Calculated properties

Formula & Symmetry & Theory & Remark & E_f [eV per atom] \\
\hline
YCu3Al2 & Cmmm & r2SCAN & - & -0.45 \\
SnSiO3 & Cmcm & HSE06 & doubtful: it includes the strain energy of another functional's geometry & -1.91 \\
Mo3As & Pm-3n & PBEsol & - & -0.07 \\
Y3Co2Zn4 & P-6 & HSE06 & - & -0.12 \\
Ru3CoCu6Al2 & Cm & HSE06 & doubtful: it includes the strain energy of another functional's geometry & -0.08 \\
AgRu7 & Fm-3m & MACE-MPA-0 (machine-learned potential) & - & 0.39 \\
Fr2PdF6 & Fm-3m & r2SCAN & - & -2.33 \\
TiAuB & P-3m1 & TPSS & doubtful: it includes the strain energy of another functional's geometry & -0.67 \\
W2Ir3Ni3 & P-6m2 & MS0 & doubtful: it includes the strain energy of another functional's geometry & -0.20 \\
Li3SbS4 (lithium thioantimonate) & I4/mmm & RPA@r2SCAN & - & -0.91 \\
Mg2Zn3Te2O3 & P1 & MACE-MPA-0 (machine-learned potential) & - & -1.31 \\
Ni4CoAl5 & P4/mmm & r2SCAN & doubtful: it includes the strain energy of another functional's geometry & -0.66 \\
Hf5Au3 & P4/mmm & HSE06 & - & -0.42 \\
Lu8AsP3Sb4 & I4/mmm & PET-OMat-S (machine-learned potential) & - & -1.17 \\
AuC2N3 & Cmcm & rVV10 & - & 0.34 \\
Ru7Ga3 & C2/m & HSE06 & - & -0.09 \\